Calculated properties

Within PBEsol, an ultrathin sheet of Sn<sub>3</sub>Ge<sub>3</sub>S<sub>4</sub>Se<sub>8</sub> (remark: doubtful: the reference from which the result counts may be unsound) is found to have an E<sub>mix</sub> (reference: Sn<sub>3</sub>S<sub>2</sub>Se<sub>4</sub> and Ge<sub>3</sub>S<sub>2</sub>Se<sub>4</sub> sheets of the same type) of 20.42 meV atom⁻¹.
An ultrathin sheet of Sn<sub>2</sub>GeS<sub>2</sub>Se<sub>4</sub> was studied in WC (remark: doubtful: it includes the strain energy of another functional's geometry), where its E<sub>mix</sub> (reference: Sn<sub>3</sub>S<sub>2</sub>Se<sub>4</sub> and Ge<sub>3</sub>S<sub>2</sub>Se<sub>4</sub> sheets of the same type) equals 11.40 meV atom⁻¹.